Computed values

compound & space group & case & theory & remark & a$_{iso}$(²⁷Al) [MHz] & ²⁷Al anisotropic hyperfine constant b (A∥ = a + 2b) [MHz] \\
\hline
wurtzite AlN & P6$_{3}$mc, hexagonal & Li–O complex (LiAl–ON), charge 0, spin 1/2, about Cs symmetry, nucleus: Al with 4 N at 1.87 to 1.91 Å, 1.89 Å from the atom with the most spin, mean of 2 alike & HSE06 & the isotropic part lacks core polarization & -26.6 & 0.98 \\
corundum (Al$_{2}$O$_{3}$) & - & Ca–Hf complex (CaAl–HfAl), charge +1, spin 1/2, about C1 symmetry, nucleus: Al with 6 O at 1.80 to 2.01 Å, 1.97 Å from the atom with the most spin & HSE06 & the isotropic part lacks core polarization & -15.8 & -0.57 \\
h-BN & P6$_{3}$/mmc, hexagonal & Al–O complex (AlB–ON), at the measured lattice, charge 0, spin 1/2, about Cs symmetry, nucleus: Al with 3 N at 1.78 to 2.26 Å and 1 O at 1.88 Å, part of the defect, 2.34 Å from the atom with the most spin & DD-PBE0 on HSE06 geometries & the isotropic part lacks core polarization & 513 & 31.1 \\